Q: What does PBEsol give for Sn3ZnPb4Se4Te4 (C2/m, No. 12) (remark: doubtful: the cell and its end members may not have kept one structure)?
A: The energy of mixing from PbSnSeTe and PbZnSeTe in the P2/m structure is 23.38 meV/atom.